DFT results

r²SCAN predicts that monoclinic CoRbH4 [C2/m, monoclinic] has an effective electron mass at 5° to the c direction of 0.52 m0, an electron effective mass me* along the b direction of 4.5 m0 and a mn* at 5° to the bc-plane normal of 8.1 m0. r²SCAN predicts that FeAl6 [Cmcm] has an ε1 at 633 nm of 4.6 and an optical dielectric constant (imaginary part, 633 nm) of 40.